Simulation summary

formula, case, theory, result
"h-BN-like GaN with 16.7% B substitution on the cation sublattice, layers constrained to be planar", "lattice-matched in plane to wurtzite (0001), biaxially strained by -2%, one SQS supercell (Ga40B8N48)", r2SCAN+rVV10, CN_eff(Ga) 3.2; average bond length l_av of Ga 1.848 Å; CN_eff(B) 3.0; average bond length l_av of B 1.469 Å; CN_eff(N) 2.5; average bond length l_av of N 1.697 Å
wurtzite GaN with 33.3% Gd on the cation sublattice, "(0001) layer biaxially strained by +1%, one Ga32Gd16N48 quasirandom cell, no configurational averaging", r2SCAN+rVV10, CN_eff(Ga) 3.9; average bond length l_av of Ga 1.982 Å; CN_eff(Gd) 4.1; average bond length l_av of Gd 2.271 Å; CN_eff(N) 3.5; average bond length l_av of N 2.030 Å
zinc blende GaN with O on 12.5% of the anion sites and compensating vacancies on 4.17% of the cation sites, "Ga46N42O6 periodic cell, no epitaxial constraint, relaxed lattice", r2SCAN+rVV10, CN_eff(Ga) 4.0; average bond length l_av of Ga 1.934 Å; CN_eff(N) 3.9; average bond length l_av of N 1.938 Å; CN_eff(O) 3.0; average bond length l_av of O 1.898 Å
hexagonal wurtzite GaN having Mg on 12.5% of its cation sites and compensating vacancies on 4.17% of its N sites, "zero external stress, random alloy modelled by one Ga42Mg6N46 SQS", r2SCAN+rVV10, CN_eff(Ga) 3.9; average bond length l_av of Ga 1.943 Å; CN_eff(Mg) 3.2; average bond length l_av of Mg 1.995 Å; CN_eff(N) 4.0; average bond length l_av of N 1.948 Å